DFT results

## the reaction Br2* → 2 Br* on Si-terminated tetragonal WSi2(112)
rev-vdW-DF2 results
remark: this method missed its lab check; no saddle, as the path falls straight to the products; a reactant or product has no intact minimum
highest energy on the proposed pathway, relative to the vapour-phase reactant: -1.33 eV

## bond scission of adsorbed BHF2 that gives BF2* and H* on rhodium (111)
optB88-vdW//rev-vdW-DF2 results
remark: the same calculation in rev-vdW-DF2 missed its lab check; no saddle, as the path falls straight to the products; a reactant or product has no intact minimum
highest energy on the proposed pathway, relative to the vapour-phase reactant: -0.14 eV

## reaction Ru(PhEt)(chd)* → Ru(PhEt)* + chd* on Ru(10-15) precovered with 11.8 H per nm², 1.69 nm² cell, PhEt: ethylbenzene, chd: 1,3-cyclohexadiene
optB88-vdW//rev-vdW-DF2 results
remark: the same calculation in rev-vdW-DF2 missed its lab check on clean surfaces' barriers; the barrier may be far too high, as the top wasn't joined to the reactant; any barrier to entering the layer is left out; no saddle, as the path falls straight to the products
highest energy on the proposed pathway, relative to the vapour-phase reactant: -2.85 eV

## Al(C2H5)3* → Al(C2H5)2* + C2H5* on Al/Ir-terminated IrAl(110) with 15.6 Ir/nm² preadsorbed, 1.02 nm² cell
rev-vdW-DF2 results
remark: this method missed its lab check on clean surfaces' barriers; no saddle, as the path falls straight to the products
highest energy on the proposed pathway, relative to the vapour-phase reactant: -3.18 eV